C (Fd-3m), F on C's site, charge -2, C1 symmetry / RPBE at r²SCAN's lattice / F–C bond length at the defect: 1.322 Å
amorphous Ga-Zn oxide (Ga:Zn = 1:1), Zn atom (bonded to 4 O at 1.85 to 2.14 Å), defect-free, quenched sample 7 / LAK on r²SCAN geometries (remark: such values missed their lab check; a learned potential made the glass) / electric quadrupole interaction constant C_Q(⁶⁷Zn): 37.8 MHz
atomic I adsorbed on Co/Si-terminated CoSi(100) precovered with 0.6 iPr-dad per nm², 1.56 nm² cell, iPr-dad: 1,4-diisopropyl-1,4-diazabutadiene / rev-vdW-DF2 / shortest I–Co bond length between adsorbate and surface: 2.58 Å / shortest I–Si bond length between adsorbate and surface: 3.08 Å
ZrN (Fm-3m), Cd on Zr's site / r2SCAN meta-GGA (remark: not checked against measurements) / Cd impurity formation energy, referenced to bulk Cd and bulk Zr: 4.58 eV